crystal & system & theory & remark & adsorption energy (negative if bound) [eV] \\
\hline
TiF4 adsorbed on the α-cristobalite SiO2 (101) surface with 2.4 OSiMe3 nm⁻² and 2.4 OH nm⁻² & coverage 0.61 per nm², intact & RPBE-D3//r²SCAN+rVV10 & not checked against measurements; distant slab atoms move, so it may depend on the cell's size; one of several forms of this termination & -0.51 \\